Calculated properties

cubic ordered AlSb₀.₇₅As₀.₂₅ (space group P4̄3m), Na-for-Al substitution, an ordered alloy by hybrid DFT (HSE06) → distance between Na and its nearest neighbor As in the 0 charge state 2.66 Å, magnitude of the Na displacement from its lattice site for defect charge 0 0.30 Å, distance between Na and its nearest neighbor As in the -1 charge state 2.66 Å, magnitude of the Na displacement from its lattice site for defect charge -1 0.44 Å, distance between Na and its nearest neighbor As in the -2 charge state 2.65 Å, magnitude of the Na displacement from its lattice site for defect charge -2 0.37 Å